Relaxed structures from a DFT study of randomly placed W atoms on Ti sites in TiN (Fm-3m); 2.9 per 100 lattice sites, or 6% of the Ti sites

They can include metastable forms, forms that only their symmetry keeps from distorting, and reference structures, such as a clean host or a free molecule. Many lattices were held, and may come from another functional. Learned potentials proposed many of the starting structures, and made any amorphous part.

A periodic cell (104 N, 98 Ti and 6 W atoms), relaxed in PBEsol with the lattice free:
208
Lattice="6.3266 -8.4324 6.3329 -10.5335 -6.3196 -0.0044 4.2116 -6.3239 -10.5482" pbc="T T T"
Ti 0.016 -12.641 -8.45
N -4.207 -14.786 -8.44
W -4.212 -12.649 -8.444
N -2.078 -12.649 -8.447
N -4.206 -10.509 -8.44
Ti -2.096 -10.538 -8.442
N -0.001 -10.531 -8.447
Ti 2.097 -10.538 -8.44
N -2.104 -8.43 -8.437
Ti -0.001 -8.427 -8.44
N 2.105 -8.432 -8.435
Ti 4.219 -8.429 -8.437
Ti 2.081 -6.326 -8.433
N 4.181 -6.323 -8.447
Ti 0.007 -14.696 -6.353
W -2.049 -16.916 -6.346
N 0.071 -16.79 -6.316
N -2.11 -14.758 -6.332
Ti -4.228 -14.734 -6.342
N 2.114 -14.745 -6.329
Ti 6.277 -12.659 -6.325
N -4.219 -12.642 -6.298
Ti -2.125 -12.63 -6.332
N 0.001 -12.634 -6.326
Ti 2.133 -12.644 -6.326
N 4.216 -12.647 -6.333
Ti 0.008 -10.556 -6.336
N -6.318 -10.536 -6.328
Ti -4.216 -10.541 -6.332
N -2.109 -10.54 -6.331
N 2.113 -10.537 -6.329
Ti 4.203 -10.54 -6.331
N 6.329 -10.539 -6.322
N -0.001 -8.462 -6.329
N -4.214 -8.433 -6.327
Ti -2.116 -8.439 -6.336
Ti 2.117 -8.427 -6.347
N 4.217 -8.434 -6.328
W 0.005 -6.33 -6.33
N 2.138 -6.319 -6.32
Ti 4.228 -6.327 -6.327
Ti 2.109 -4.212 -6.332
N 0.004 -14.753 -4.255
Ti 6.325 -14.753 -4.255
N 2.105 -8.428 -4.252
N 0.004 -18.962 -4.202
Ti 2.11 -18.96 -4.213
N -2.095 -16.86 -4.203
Ti 0.014 -16.86 -4.21
N 2.111 -16.858 -4.216
Ti 4.214 -16.869 -4.206
N 6.326 -16.868 -4.216
N -4.207 -14.757 -4.234
Ti -2.095 -14.751 -4.224
Ti 2.106 -14.754 -4.226
N 4.213 -14.754 -4.218
N 8.434 -14.757 -4.218
Ti -4.208 -12.651 -4.188
N -2.099 -12.648 -4.22
Ti 0.006 -12.645 -4.206
N 2.107 -12.642 -4.217
Ti 4.21 -12.641 -4.207
N 6.323 -12.646 -4.216
Ti 8.435 -12.647 -4.217
Ti -6.323 -10.538 -4.211
N -4.211 -10.535 -4.224
Ti -2.097 -10.535 -4.216
N 0.005 -10.532 -4.215
Ti 2.104 -10.532 -4.217
N 4.212 -10.536 -4.214
Ti 6.32 -10.542 -4.215
N -6.322 -8.429 -4.225
Ti -4.211 -8.421 -4.222
N -2.102 -8.429 -4.227
Ti -0.003 -8.42 -4.225
Ti 4.214 -8.433 -4.223
N -4.21 -6.322 -4.219
Ti -2.1 -6.329 -4.214
N 0.003 -6.321 -4.191
Ti 2.106 -6.328 -4.209
N 4.21 -6.326 -4.214
Ti 0.003 -4.219 -4.212
N 2.104 -4.22 -4.226
Ti 0.005 -18.983 -2.096
Ti -2.106 -16.862 -2.095
N 0.003 -16.889 -2.108
Ti 2.114 -16.835 -2.103
Ti -4.21 -14.756 -2.117
W -0.009 -14.755 -2.119
N 2.141 -14.75 -2.107
Ti 4.248 -14.754 -2.103
N 6.326 -14.756 -2.145
N -2.136 -14.749 -2.107
Ti 2.119 -12.669 -2.11
Ti 6.318 -12.653 -2.107
N -4.212 -12.638 -2.109
Ti -2.109 -12.64 -2.11
N 0.002 -12.618 -2.106
N 4.221 -12.646 -2.103
N 8.424 -12.649 -2.107
N 2.11 -10.568 -2.107
N -6.317 -10.536 -2.108
Ti -4.208 -10.525 -2.118
N -2.106 -10.541 -2.109
Ti 0 -10.521 -2.101
Ti 4.22 -10.538 -2.101
N 6.324 -10.548 -2.111
N -8.423 -8.432 -2.111
Ti -6.313 -8.428 -2.11
N -4.21 -8.429 -2.108
Ti -2.121 -8.436 -2.113
N -0.021 -8.432 -2.113
W 2.119 -8.429 -2.115
N 4.249 -8.43 -2.109
N -6.318 -6.319 -2.111
Ti -4.217 -6.325 -2.115
N -2.109 -6.319 -2.113
Ti -0.002 -6.324 -2.087
N 2.111 -6.291 -2.112
Ti 4.217 -6.321 -2.106
Ti -2.113 -4.196 -2.115
N -0.006 -4.215 -2.111
Ti 2.099 -4.194 -2.116
Ti 0.006 -2.122 -2.105
N -2.095 -16.858 -0.003
Ti 0.016 -16.863 -0.002
N -4.208 -14.757 0.008
Ti -2.094 -14.751 0.015
N 0.009 -14.752 0.025
Ti 2.101 -14.753 0.014
N 4.195 -14.755 0.009
Ti -4.214 -12.65 -0.027
N -2.099 -12.647 0
Ti 0.008 -12.636 0.001
N 2.11 -12.647 0.002
Ti 4.211 -12.638 0.003
N 6.324 -12.623 0.006
Ti -6.322 -10.537 -0.02
N -4.209 -10.535 0.003
Ti -2.099 -10.538 -0.005
N 0.004 -10.535 0
Ti 2.103 -10.541 0.007
N 4.21 -10.54 0.001
Ti 6.321 -10.526 -0.004
Ti -8.429 -8.429 0.007
N -6.323 -8.42 0.002
Ti -4.214 -8.424 0.009
N -2.103 -8.427 0
Ti 0.002 -8.437 0.002
N 2.107 -8.432 0.028
Ti 4.211 -8.443 0.006
N -8.431 -6.316 -0.034
Ti -6.328 -6.309 -0.013
N -4.214 -6.322 -0.006
Ti -2.101 -6.32 -0.01
N 0.003 -6.327 -0.006
Ti 2.106 -6.322 -0.008
N 4.208 -6.332 0.004
N -6.325 -4.215 -0.001
Ti -4.214 -4.221 -0.003
N -2.107 -4.217 -0.002
Ti 0.004 -4.213 -0.005
N 2.106 -4.215 0.005
Ti -2.101 -2.112 0.011
N 0.002 -2.1 0.004
Ti -2.109 -16.859 2.1
Ti 0.003 -14.753 2.134
Ti -4.217 -14.746 2.128
N -2.107 -14.747 2.112
Ti 2.112 -12.655 2.111
N 4.223 -12.655 2.108
N -4.211 -12.643 2.072
Ti -2.105 -12.636 2.113
N 0.001 -12.646 2.107
N -6.313 -10.539 2.07
Ti -4.213 -10.547 2.126
N -2.106 -10.537 2.107
Ti 0.005 -10.539 2.1
N 2.113 -10.545 2.109
Ti 4.225 -10.545 2.101
N 6.325 -10.539 2.113
Ti -6.311 -8.433 2.107
N -4.213 -8.433 2.109
Ti -2.108 -8.434 2.112
N 0 -8.43 2.106
Ti 2.113 -8.428 2.136
N 4.217 -8.432 2.108
N -2.11 -6.32 2.104
Ti -0.011 -6.322 2.088
N 2.108 -6.32 2.105
Ti 4.223 -6.321 2.118
N 0.002 -4.213 2.106
Ti 2.116 -4.235 2.124
Ti -2.084 -14.777 4.199
N -4.211 -14.746 4.221
N 2.112 -12.65 4.222
W -4.268 -12.591 4.207
N -2.112 -12.643 4.224
Ti 0.02 -12.645 4.218
Ti -2.064 -10.52 4.218
N 0.002 -10.538 4.22
Ti 2.09 -10.549 4.217
N 4.214 -10.542 4.222
Ti 4.205 -8.484 4.215
Ti 0.006 -8.43 4.215
N 2.106 -8.44 4.218
N 4.145 -6.395 4.223
Ti -4.21 -14.746 6.313

A periodic cell (104 N, 98 Ti and 6 W atoms), relaxed in PBEsol with the lattice free:
208
Lattice="-10.5293 0.0036 -6.3129 -4.2204 8.4337 8.4269 4.2206 8.4436 -8.4368" pbc="T T T"
N -6.311 8.446 -12.639
Ti -4.206 8.439 -12.647
N 0.005 8.447 -10.563
N -8.418 4.252 -10.529
N -6.315 6.334 -10.532
Ti -4.207 6.338 -10.514
N -8.417 8.449 -10.515
Ti -6.301 8.44 -10.534
N -4.205 8.447 -10.543
Ti -2.109 8.447 -10.543
N -6.314 10.552 -10.538
Ti -4.199 10.556 -10.542
N -8.426 10.643 -8.51
Ti -8.415 4.204 -8.422
N -6.316 4.223 -8.429
Ti -6.317 6.32 -8.421
N -4.203 6.329 -8.428
Ti -2.088 6.339 -8.43
N -8.422 6.354 -8.418
N -6.281 8.44 -8.425
Ti -4.213 8.448 -8.428
N -2.139 8.446 -8.433
W -0.009 8.424 -8.432
W -8.4 8.521 -8.356
N 2.133 8.453 -8.44
Ti -6.338 10.552 -8.425
N -4.213 10.559 -8.434
Ti -2.093 10.554 -8.432
Ti -8.422 12.732 -8.434
N -6.315 12.666 -8.425
W -8.427 10.44 -6.406
N -6.313 2.104 -6.32
Ti -8.427 2.159 -6.3
N -8.42 4.219 -6.316
Ti -6.306 4.214 -6.315
N -4.206 4.224 -6.321
Ti -2.102 4.223 -6.318
Ti -8.424 6.268 -6.294
N -6.313 6.329 -6.318
Ti -4.203 6.325 -6.329
N -2.099 6.332 -6.326
Ti 0.002 6.338 -6.319
N 2.107 6.335 -6.327
Ti -10.517 8.445 -6.318
Ti -6.336 8.449 -6.322
N -4.215 8.437 -6.316
Ti -2.096 8.44 -6.325
Ti 2.112 8.438 -6.346
N 0.006 8.453 -6.299
Ti -4.19 10.549 -6.326
N -6.296 10.558 -6.321
N -2.101 10.552 -6.324
Ti -0.01 10.568 -6.324
N 2.103 10.553 -6.332
N -8.417 12.601 -6.318
Ti -10.532 12.672 -6.306
Ti -6.306 12.677 -6.321
N -4.209 12.661 -6.327
Ti -2.107 12.662 -6.332
W -8.434 14.77 -6.344
N -6.294 14.773 -6.323
N -8.424 8.339 -6.242
Ti 2.1 10.582 -4.276
Ti -10.533 2.112 -4.209
N -8.421 2.102 -4.208
Ti -6.304 2.109 -4.21
N -4.207 2.117 -4.215
N -10.531 4.221 -4.211
Ti -8.424 4.212 -4.205
N -6.314 4.219 -4.208
Ti -4.208 4.229 -4.203
N -2.103 4.222 -4.216
Ti -0.002 4.227 -4.208
Ti -10.529 6.331 -4.207
N -8.421 6.322 -4.202
Ti -6.313 6.328 -4.213
N -4.211 6.33 -4.217
Ti -2.108 6.339 -4.218
N 0.003 6.328 -4.217
Ti 2.11 6.319 -4.234
N -10.534 8.439 -4.209
Ti -8.427 8.426 -4.162
N -6.315 8.437 -4.215
Ti -4.207 8.434 -4.207
N -2.108 8.444 -4.22
Ti -0.007 8.417 -4.212
Ti -10.532 10.543 -4.205
N -8.424 10.548 -4.237
Ti -6.316 10.548 -4.212
N -4.211 10.547 -4.218
N -0.003 10.514 -4.22
Ti -2.109 10.552 -4.216
N -10.527 12.659 -4.217
Ti -8.417 12.682 -4.197
N -6.318 12.661 -4.219
Ti -4.227 12.656 -4.223
N -2.123 12.665 -4.222
W 0.021 12.651 -4.218
Ti -10.538 14.774 -4.209
N -8.421 14.772 -4.198
Ti -6.304 14.77 -4.213
N -4.211 14.771 -4.215
N -6.315 2.109 -2.101
Ti -4.21 2.112 -2.11
N -2.109 2.111 -2.099
Ti -0.009 2.112 -2.109
N -12.601 4.233 -2.104
Ti -10.517 4.219 -2.099
N -8.43 4.218 -2.1
Ti -6.331 4.22 -2.103
N -4.215 4.219 -2.104
Ti -2.101 4.222 -2.116
N 0.007 4.217 -2.111
N -10.528 6.335 -2.101
Ti -8.416 6.32 -2.106
N -6.314 6.33 -2.103
Ti -4.209 6.326 -2.109
N -2.105 6.33 -2.108
Ti -0.005 6.315 -2.11
N -12.636 8.419 -2.1
Ti -10.536 8.443 -2.104
N -8.424 8.434 -2.101
Ti -6.311 8.437 -2.106
N -4.21 8.438 -2.108
Ti -2.118 8.437 -2.112
N -0.008 8.439 -2.11
Ti -8.411 10.547 -2.088
N -6.321 10.546 -2.11
N -10.503 10.554 -2.104
Ti -4.219 10.554 -2.115
N -2.098 10.553 -2.114
Ti 0.018 10.556 -2.112
Ti -10.525 12.667 -2.114
N -8.423 12.657 -2.11
Ti -6.32 12.658 -2.112
N -4.213 12.663 -2.113
Ti -2.108 12.666 -2.114
N 0.001 12.668 -2.085
N -6.315 14.771 -2.109
Ti -4.209 14.772 -2.111
N -2.105 14.771 -2.116
Ti -0.002 14.78 -2.114
N -4.213 2.125 0.002
Ti -2.107 2.125 0.021
N -0.004 2.103 -0.004
Ti -8.43 4.226 0.008
N -6.322 4.216 0.002
Ti -4.212 4.235 -0.019
N -2.106 4.22 -0.006
Ti -0.002 4.214 -0.012
N -12.642 6.342 -0.038
Ti -10.53 6.333 0.005
N -8.427 6.331 0.004
Ti -6.322 6.327 0.004
N -4.215 6.333 -0.002
Ti -2.106 6.317 0.002
N -0.002 6.326 -0.003
Ti -12.639 8.417 0.01
N -10.537 8.444 0.006
Ti -8.43 8.436 -0.007
N -6.319 8.438 0.003
Ti -4.212 8.447 -0.006
N -2.101 8.43 -0.002
N -12.641 10.535 0.025
N -8.424 10.545 0.006
Ti -6.319 10.549 -0.006
Ti -2.114 10.543 -0.019
Ti -10.529 10.556 0.003
N -4.212 10.552 -0.001
N -0.02 10.551 -0.007
Ti -8.433 12.649 -0.009
Ti -4.211 12.641 -0.002
N -6.321 12.661 -0.002
N -2.107 12.66 -0.007
N -4.209 14.727 -0.003
Ti -2.118 14.773 -0.002
N -0.035 14.767 -0.007
N -4.219 4.226 2.078
Ti -2.109 4.222 2.1
Ti -8.413 6.325 2.114
N -6.324 6.33 2.108
Ti -4.227 6.332 2.103
N -2.114 6.331 2.105
Ti -14.732 8.432 2.118
Ti -10.541 8.431 2.115
N -8.431 8.441 2.11
Ti -6.32 8.442 2.115
N -4.214 8.436 2.102
Ti -2.11 8.441 2.106
N -12.643 8.469 2.113
N -6.318 10.549 2.099
Ti -4.213 10.539 2.11
N -2.107 10.55 2.072
Ti -8.423 10.557 2.107
N -4.214 12.655 2.109
Ti -2.108 12.662 2.099
Ti -6.341 6.334 4.209
Ti -2.112 6.316 4.188
N -4.229 6.354 4.212
N -10.543 8.434 4.218
Ti -8.435 8.439 4.21
N -6.32 8.435 4.217
Ti -4.207 8.465 4.209
Ti -6.344 10.538 4.207
N -4.248 10.556 4.211
W -2.111 10.555 4.202
Ti -6.319 8.435 6.316
N -4.214 8.439 6.321

A periodic cell (104 N, 98 Ti and 6 W atoms), relaxed in PBEsol with the lattice free:
208
Lattice="-0.0006 -8.4297 8.43 -4.2184 8.4338 8.4344 -12.6418 -2.1055 -2.1047" pbc="T T T"
N -12.646 -2.107 0.002
Ti -10.546 -2.105 -0.003
N -8.43 -2.106 0.011
Ti -8.429 -0.01 0.004
N -12.64 -4.215 2.11
Ti -10.556 -4.217 2.112
N -8.456 -4.202 2.106
Ti -12.637 -2.106 2.118
N -10.539 -2.107 2.107
Ti -8.441 -2.099 2.124
N -6.322 -2.102 2.103
Ti -4.207 -2.113 2.111
N -2.107 -2.108 2.105
N -12.643 0.003 2.112
Ti -10.562 0.003 2.105
N -8.462 -0.012 2.105
N -4.189 -0.007 2.106
Ti -2.09 0.002 2.105
W -6.323 0.061 2.08
Ti -8.414 2.047 2.141
Ti -12.652 2.11 2.11
Ti -4.214 2.103 2.114
N -12.642 -6.323 4.215
Ti -10.525 -6.32 4.227
N -8.429 -6.312 4.16
Ti -6.345 -6.304 4.209
Ti -12.643 -4.217 4.221
N -10.535 -4.215 4.223
Ti -8.431 -4.208 4.206
Ti -4.216 -4.22 4.219
N -2.108 -4.192 4.22
N -12.646 -2.105 4.22
Ti -10.541 -2.109 4.216
N -8.428 -2.11 4.21
Ti -6.32 -2.116 4.222
N -4.215 -2.111 4.211
Ti -2.1 -2.092 4.215
N -14.749 0.004 4.217
Ti -12.643 0.005 4.219
N -10.539 0.002 4.217
Ti -8.427 -0.002 4.215
N -6.32 -0.001 4.226
Ti -4.22 -0.003 4.216
N -2.109 -0.002 4.217
Ti -14.753 2.112 4.221
N -12.648 2.107 4.223
Ti -10.542 2.112 4.217
N -8.427 2.101 4.223
Ti -6.314 2.122 4.228
N -4.211 2.108 4.217
Ti -2.102 2.102 4.213
N -14.754 4.217 4.222
Ti -12.652 4.21 4.224
N -10.542 4.213 4.225
Ti -4.207 4.222 4.221
N -2.108 4.215 4.218
N -6.325 -4.211 4.265
Ti -8.429 4.201 4.269
N -8.436 -8.486 6.333
N -12.64 -8.432 6.324
Ti -10.535 -8.421 6.328
W -8.434 -6.382 6.27
Ti -12.664 -6.32 6.327
N -10.568 -6.316 6.329
N -6.3 -6.317 6.332
Ti -4.202 -6.323 6.32
N -2.108 -6.324 6.346
Ti -0.003 -6.321 6.323
N -12.642 -4.211 6.327
Ti -10.55 -4.204 6.325
Ti -6.312 -4.193 6.326
N -4.208 -4.212 6.325
Ti -2.108 -4.207 6.33
N -14.749 -2.102 6.328
Ti -12.648 -2.104 6.324
N -10.541 -2.106 6.326
Ti -8.431 -2.07 6.268
N -6.318 -2.101 6.324
Ti -4.209 -2.103 6.315
N -2.106 -2.105 6.324
Ti -14.746 0.001 6.322
N -12.649 0.005 6.324
Ti -10.552 -0.006 6.327
N -8.431 0.01 6.314
Ti -6.306 -0.002 6.344
N -4.208 0.006 6.32
Ti -2.111 0.001 6.33
N -14.75 2.108 6.326
Ti -12.644 2.116 6.338
N -10.541 2.107 6.327
Ti -8.435 2.106 6.324
N -6.32 2.115 6.327
Ti -4.212 2.111 6.32
Ti -14.753 4.214 6.324
N -12.651 4.224 6.33
Ti -10.549 4.218 6.316
N -8.43 4.22 6.328
Ti -6.309 4.229 6.334
N -4.211 4.217 6.326
N -14.76 6.327 6.329
Ti -12.65 6.319 6.332
N -10.536 6.324 6.326
Ti -8.425 6.327 6.345
N -6.321 6.328 6.328
N -8.434 -4.216 6.37
N -8.432 -2.012 8.348
Ti -12.64 -8.421 8.43
N -10.534 -8.425 8.429
N -6.324 -8.431 8.389
Ti -4.214 -8.428 8.424
N -2.108 -8.431 8.426
N -12.639 -6.319 8.435
Ti -10.536 -6.323 8.437
N -8.429 -6.279 8.434
N -4.219 -6.32 8.435
Ti -2.11 -6.327 8.447
Ti -12.663 -4.211 8.437
N -10.554 -4.21 8.439
N -6.296 -4.215 8.424
Ti -4.191 -4.207 8.437
N -2.107 -4.212 8.432
Ti -14.757 -2.096 8.433
N -12.637 -2.102 8.43
Ti -10.518 -2.11 8.433
Ti -6.343 -2.102 8.43
N -4.218 -2.099 8.429
Ti -2.098 -2.097 8.429
N -14.754 0.005 8.433
Ti -12.65 0.003 8.429
N -10.543 0.006 8.431
N -6.32 0.004 8.431
Ti -4.209 0.009 8.432
Ti -8.435 0.057 8.413
Ti -14.766 2.109 8.434
N -12.649 2.114 8.442
Ti -10.545 2.118 8.426
N -8.434 2.116 8.439
Ti -6.318 2.116 8.422
N -4.211 2.109 8.432
N -14.755 4.219 8.435
Ti -12.648 4.221 8.427
N -10.539 4.227 8.432
Ti -8.43 4.207 8.415
N -6.323 4.223 8.438
Ti -4.216 4.213 8.433
Ti -10.539 6.333 8.418
N -8.433 6.323 8.44
Ti -6.325 6.33 8.434
N -4.216 6.324 8.433
Ti -4.223 8.429 8.43
Ti -6.322 -6.34 8.461
W -8.423 -4.108 8.544
N -10.536 -6.316 10.541
N -2.11 -6.319 10.538
N -12.638 -4.218 10.547
Ti -10.534 -4.199 10.548
Ti -6.344 -4.197 10.528
N -4.216 -4.214 10.545
Ti -2.099 -4.211 10.54
W -8.42 -2.168 10.469
N -14.754 -2.104 10.543
Ti -12.667 -2.116 10.532
N -10.559 -2.098 10.545
N -6.288 -2.11 10.538
Ti -4.194 -2.102 10.545
N -2.11 -2.104 10.542
Ti -14.736 -0.001 10.545
N -12.651 0.003 10.545
Ti -10.549 -0.004 10.545
N -8.431 -0.005 10.541
Ti -6.325 -0.009 10.529
N -4.221 0.007 10.541
N -14.758 2.109 10.546
Ti -12.652 2.124 10.528
N -10.538 2.062 10.536
Ti -8.426 2.14 10.546
N -6.323 2.104 10.513
Ti -4.213 2.11 10.545
N -8.4 4.225 10.538
Ti -6.303 4.217 10.546
N -4.221 4.215 10.542
Ti -4.22 6.323 10.54
N -6.315 -6.264 10.552
N -8.441 -4.29 10.637
Ti -14.744 -4.211 10.551
W -10.538 4.168 10.58
N -12.648 -2.103 12.648
N -8.437 -2.098 12.63
N -6.318 -0.026 12.642
Ti -4.21 0.002 12.648
N -8.478 2.12 12.647
W -6.345 2.104 12.642
N -4.199 2.109 12.65
Ti -4.218 4.217 12.647
N -6.317 -4.205 12.652
Ti -14.753 -2.103 12.654
Ti -10.544 -2.12 12.663
Ti -6.332 -2.113 12.659
N -4.214 -2.102 12.65
N -14.758 0.006 12.656
Ti -12.654 0.015 12.666
N -10.538 0.005 12.657
Ti -8.421 0.037 12.674
Ti -10.548 0.002 14.748
Ti -4.218 -2.105 14.753
N -8.431 0.003 14.759
Ti -6.317 -0.005 14.752
N -4.218 0.004 14.755
